Computed values

Q: What does HSE give for the complex formed by a Ti atom occupying an Al lattice site and a Zn atom occupying an Al lattice site in wurtzite aluminum nitride (charge -1, spin 1/2, about Cs symmetry, nucleus: Al with 4 N at 1.87 to 1.91 Å, 3.19 Å from the atom with the most spin, mean of 2 alike) (remark: the isotropic part lacks core polarization)?
A: The isotropic hyperfine parameter a for ²⁷Al is 9.45 MHz and the axial part b of the aluminum-27 hyperfine interaction (A∥ = A_iso + 2b) is 0.92 MHz.

Task: estimate the DD-PBE0 on HSE06 geometries result for the complex formed by a C atom occupying an O lattice site and a Mg atom occupying an Al lattice site in corundum (alumina) (charge -1, spin 1, about C1 symmetry, nucleus: Al with 5 O at 1.85 to 1.99 Å and 1 C at 2.07 Å, 2.07 Å from the atom with the most spin) (remark: the isotropic part lacks core polarization).
Answer: isotropic hyperfine parameter a for ²⁷Al 38.8 MHz and axial part b of the aluminum-27 hyperfine interaction (A∥ = A_iso + 2b) 6.35 MHz